compound  space group  functional  incompressibility [GPa]
PdRhY2  I4/mmm  DFT-PBEsol  110
W7Ta  P-4m2  PET-MAD-S 1.6 (machine-learned potential)  232
HgAg2GeS3Se  Cm  PET-OMat-S (machine-learned potential)  49
BiPd5Mg4  P4/mmm  MACE-MPA-0 (machine-learned potential)  89